compound, symmetry, case, theory, remark, result
rutile HfO2, P42/mnm, -, GGA-PBEsol, doubtful, energy relative to the fluorite structure -13.01 meV/atom
ordered Hg0.8Mg0.2Se0.2Te0.8, No. 82, under uniaxial strain of +1.5% in the [110] direction, GGA-PBE, -, "energy relative to the unstrained cell 0.615 meV/atom; uniaxial stress, positive in tension 0.417 GPa"